Computed values

| compound | space group | theory | remark | highest optical phonon frequency at Γ [1/cm] |
|---|---|---|---|---|
| NaLiLuSbS4 | P2/m | PET-OMAD-S (machine-learned potential) | without LO-TO splitting | 273 |
| NbRu₂Fe | P4/mmm | PBEsol | without LO-TO splitting | 244 |